compound; symmetry; case; theory; remark; log10 of the chlorine solubility (atoms per host atom) at 100 °C; log10 of the chlorine solubility (atoms per host atom) at 400 °C; log10 of the chlorine solubility (atoms per host atom) at 800 °C
Hf; P63/mmc, hexagonal; Cl_i defect, 1 bar Cl2 atmosphere, in the absence of compound formation; DFT-r2SCAN; "not checked against measurements; beyond the dilute limit, so only a formal value"; 5.1; 0.7; -1.4
Nb4N3; I4/mmm; interstitial Cl, under 1 bar each of HCl and H2, if no compound forms; PBEsol on rescaled r2SCAN geometries; not checked against measurements; -52.8; -31.9; -22.2